| crystal | space group | theory | theoretical bandgap [eV] |
|---|---|---|---|
| RbTlAl2O4 | R3 | HSE06 | 5.16 |
| monoclinic Sb₂Se₅ | Cc | HSE06 | 1.05 |